Hg<sub>2</sub>KCl<sub>5</sub> in Immm, orthorhombic / HSE (remark: doubtful) / m<sub>h</sub>* (harmonic average over directions): 2.645 m₀
KHBr<sub>2</sub> in I4/mcm, tetragonal, +4.5% shear strain between [001] and [100] / rSCAN / m<sub>h</sub>* (harmonic average over directions): 1.054 m₀ / E(ε) − E(0): 0.995 meV atom⁻¹ / shear stress: 0.257 GPa
Ba2SrWS6 in C2/m / GGA-PBEsol (remark: doubtful) / m<sub>h</sub>* (harmonic average over directions): 0.385 m₀
N<sub>2</sub>S<sub>7</sub> in P-1, triclinic / rev-vdW-DF2 / m<sub>h</sub>* (harmonic average over directions): 1.273 m₀
YHCl<sub>2</sub> in P6<sub>3</sub>/mmc, hexagonal, +0.5% uniaxial strain along [1-100] / rVV10 / m<sub>h</sub>* (harmonic average over directions): 1.528 m₀ / E(ε) − E(0): 0.154 meV atom⁻¹ / stress along the uniaxial loading direction (positive for tension): 0.501 GPa
MoTa<sub>2</sub>O<sub>8</sub> in Cmm2, orthorhombic, +2.4% biaxial strain in the (100) plane / r²SCAN / m<sub>h</sub>* (harmonic average over directions): 2.684 m₀ / E(ε) − E(0): 16.64 meV atom⁻¹ / average of the two in-plane principal stresses (tension taken as positive): 7.640 GPa
Mn<sub>2</sub>SeTe in Cm, monoclinic / revTPSS / m<sub>h</sub>* (harmonic average over directions): 0.786 m₀ / largest local magnetic moment (spin contribution): 4.295 μB
LaYO3 in P2/c / r²SCAN (remark: doubtful) / m<sub>h</sub>* (harmonic average over directions): 1.248 m₀
Mg<sub>2</sub>SrTe<sub>3</sub> in P-3m1, trigonal / WC / m<sub>h</sub>* (harmonic average over directions): 0.285 m₀
Au2SiSe2S in Cmc21 / vdW-DF2 / m<sub>h</sub>* (harmonic average over directions): 0.886 m₀
hexagonal diamond Si in P6<sub>3</sub>/mmc, hexagonal / GGA-PBEsol / m<sub>h</sub>* (harmonic average over directions): 0.264 m₀ [experimental value: Si (diamond, Fd-3m): hole mass 0.52 m_e (300 K)]
LaFBr2 in R3m, on the lattice of LaFI2 / r²SCAN+D3(BJ) / m<sub>h</sub>* (harmonic average over directions): 2.243 m₀
GeSi<sub>13</sub> in Cm, monoclinic / GFN1-xTB (tight binding) / m<sub>h</sub>* (harmonic average over directions): 0.286 m₀
AlCuMg<sub>2</sub>S<sub>4</sub> in I-42m, tetragonal, on the lattice of Mg2CuAlSe4 / HSE (remark: doubtful) / m<sub>h</sub>* (harmonic average over directions): 3.503 m₀
C<sub>8</sub>H<sub>8</sub>Br<sub>4</sub> in P2<sub>1</sub>/c, monoclinic, +1.5% biaxial strain in the (001) plane / r²SCAN+D3(BJ) / m<sub>h</sub>* (harmonic average over directions): 1.579 m₀ / E(ε) − E(0): 0.390 meV atom⁻¹ / average of the two in-plane principal stresses (tension taken as positive): 0.297 GPa
AgBC<sub>4</sub>PN<sub>3</sub> in R3m, rhombohedral, +2.4% uniaxial strain along [11-20] / r²SCAN+D3(BJ) (remark: doubtful) / m<sub>h</sub>* (harmonic average over directions): 2.315 m₀